{"compound": "cubic IrAl", "space_group": "Pm-3m", "system": "randomly distributed substitutional Cl on Ir sites, 11.8 defects per 100 lattice sites, i.e. 24% of the Ir sublattice", "method": "DFT-PBEsol", "remark": "the lattice partly rebuilt itself on relaxing; a cell changed shape, which a film might not allow; not fully relaxed", "typical nearest-neighbour Cl–Cl separation [Å]": 2.88, "typical shortest Cl–Ir distance for each Cl atom [Å]": 2.61, "typical shortest Cl–Al distance for each Cl atom [Å]": 2.31, "typical nearest-neighbour Ir–Ir separation [Å]": 2.91, "typical shortest Ir–Al distance for each Ir atom [Å]": 2.49, "typical nearest-neighbour Al–Al separation [Å]": 2.82}